Simulation summary

Compound	Space group	Case	Functional	Surface formation energy [J m-2]
MnFe2Ni3(110) surface	#38	4.9 Å film	r²SCAN	2.3